DFT results

SevenNet-l3i5 (machine-learned potential) gives rhombohedral Pt3SO3 in R-3c (remark: doubtful: the cell and its end members may not have kept one structure) an energy of mixing from Pt3O4 and Pt3S4 in the Pm-3n structure of 48.46 meV/atom.